Computed values

compound & system & method & remark & d_I-La (new bond, product) [Å] \\
\hline
LaF$_3$(0001) surface & ligand transfer F* + SiI4 → I* + SiFI3, which hands I to a top La atom (originally bonded to 9 F), 1.33 nm² surface cell & r2SCAN+rVV10 & other bonds change too & 3.45 \\